Computed values

At the HSE06 hybrid DFT level, Na3LiDy4Pd24O32 (Imm2) (remark: 4f moments left out) shows a net magnetization of 0.00 μB/atom.
At the r2SCAN meta-GGA level, scheelite-type SrMoO$_4$ (#88) shows a bulk elastic modulus of 73 GPa. Experiment gives it a bulk modulus of 72.6 GPa (adiabatic, Hill average from single-crystal elastic constants, ultrasonic pulse).
At the r2SCAN meta-GGA level, MnNi6Ge6 (P6/mmm) shows an E$_f$ of -0.21 eV atom⁻¹.
According to r2SCAN meta-GGA, Ag$_2$Pt$_2$Ti$_2$O$_9$ (#165) has an E$_f$ of -1.56 eV atom⁻¹.
At the r²SCAN+rVV10 level, the (10$\bar{1}$0) facet of Ga$_3$BSe$_6$ (#157) shows a surface energy γ of 0.55 J/m2.
At the r²SCAN+rVV10 level, ordered Ga$_{0.25}$Al$_{0.75}$Sb (#215) shows an E$_f$ of -0.23 eV atom⁻¹.
According to r2SCAN meta-GGA, a dilute Cu solute in Nb$_4$Al$_4$Si$_4$C$_{11}$ (#156) has an enthalpy of solution of Cu of 2.31 eV, a solution enthalpy ΔH$_{sol}$ of Cu at the solid solubility limit of 2.48 eV and a ΔV$_{rel}$(Cu) of -0.6 Å3.
At the r2SCAN meta-GGA level, CaMgAlPN$_4$ (#82) shows a calculated VBM–CBM gap of 4.48 eV.